Formula  Symmetry  System  Method  Average electron effective mass [m0]
monoclinic Al2 Ge1 O7 Si1  Cm  +1% isotropic strain within the (001) plane  r2SCAN  0.45